Calculated properties

1. Pb2Te4Tl (space group R-3m, #166): r2SCAN+rVV10 calculated VBM–CBM gap 0.00 eV
2. VMo(BO3)2 (space group R-3): r2SCAN+U calculated smallest direct band-gap energy E_g,dir 1.54 eV
3. LuNi5P3 (space group Cmcm): r2SCAN ΔE_f -0.78 eV/atom
4. B2Co3W4 (space group Cmmm, #65): r2SCAN bulk modulus K 288 GPa
5. rutile-type ZrO2 (space group P42/mnm): r2SCAN net spin moment 0.00 μ_B/atom
6. Li2CoFe3O6 (space group C2/m): r2SCAN+U energy relative to competing phases 38 meV per atom
7. Br3ClZr2 (space group Pm, #6): DD-r2SCANH with spin-orbit coupling difference between the lowest direct and fundamental band gaps (E_dir − E_g) in DD-r2SCANH 0.42 eV
8. O4SrV2 (space group C2/m, #12): PBE calculated VBM–CBM gap 0.38 eV
9. W9O25Cl4 (space group Amm2): r2SCAN ΔE_f -2.17 eV/atom
10. potassium tetrathiovanadate (space group Cmc2_1, #36): r2SCAN+rVV10 net spin moment 0.00 μ_B/atom
11. La2IrAu (space group P21/m): r2SCAN crystal density 10.61 g/cm3, cohesive energy per atom 5.49 eV/atom, total density of states (TDOS) at E_F 0.701 per eV per atom
12. AlGaGd (space group P-6m2, #187), compare: mixture: PBEsol V_PBEsol 20.25 Å3/atom, E_f (PBEsol) -0.602 eV/atom, largest magnetic moment on any atom in GGA-PBEsol 7.02 μB